Computed values

| Compound | System | Functional | Remark | Reaction free energy at 25 °C [kJ/mol] |
|---|---|---|---|---|
| transformation of HBr plus Al(OH)2(SbH2)(H2O) into AlBr(OH)2(H2O) plus SbH3 under aqueous conditions | solutes in molecular (undissociated) form, 1 M in pure water, implicit solvation only | LC-ωPBE-D3(BJ)/SMD//B3LYP-D4 | checked against only a few measurements | -117.5 |
| transformation of Cl2 plus GeH2(GeH3)2 into HCl plus GeHCl(GeH3)2 under aqueous conditions | solutes in molecular (undissociated) form, 1 M in pure water, implicit solvation only | ωB97M-V/C-PCM//B3LYP-D4 | checked against only a few measurements | -255.6 |
| the aqueous reaction HF + Ge(OH)(GeH3)2(SiH3) → GeH4 + GeF(OH)(GeH3)(SiH3) | undissociated molecules at 1 mol/L in pure water, no explicit solvent | PBE0-D3(BJ)/SMD//B3LYP-D4 | checked against only a few measurements; the continuum hydrates HF too weakly | -28.2 |
| aqueous reaction H2O + [BF2(OH)(OSiH3)]⁻ → [BF2(OH)2]⁻ + SiH3(OH) | solutes in molecular (undissociated) form, 1 M in pure water, implicit solvation only | DLPNO-CCSD(T)/CBS//B3LYP-D4 plus ωB97M-V/SMD solvation | checked against only a few measurements | 6.3 |
| aqueous reaction H3PO4 + Ga(OH)2(NHGa(OH)2(H2O))(H2O) → P(O)(OH)2(OGa(OH)2(H2O)) + Ga(OH)2(NH2)(H2O) | solutes in molecular (undissociated) form, 1 M in pure water, implicit solvation only | r2SCAN-D4/SMD//B3LYP-D4 | checked against only a few measurements | -45.5 |
| transformation of H2O plus SiH(OH)(GeH3)2 into Si(OH)2(GeH3)2 plus H2 under aqueous conditions | solutes in molecular (undissociated) form, 1 M in pure water, implicit solvation only | LC-ωPBE-D3(BJ)/SMD//B3LYP-D4 | checked against only a few measurements | -71.8 |
| the aqueous reaction SiH2F(SiH3) + H2O2 → SiH2F(OSiH3) + H2O | undissociated molecules at 1 mol/L in pure water, no explicit solvent | DLPNO-CCSD(T)/CBS//B3LYP-D4 plus ωB97M-V/SMD solvation | checked against only a few measurements | -546.3 |
| transformation of SiH(NH2)2(NHSiH3) plus H3PO4 into SiH3(NH2) plus P(O)(OH)2(OSiH(NH2)2) under aqueous conditions | solutes in molecular (undissociated) form, 1 M in pure water, implicit solvation only | DLPNO-CCSD(T)/CBS//B3LYP-D4 plus ωB97M-V/SMD solvation | checked against only a few measurements | -58.7 |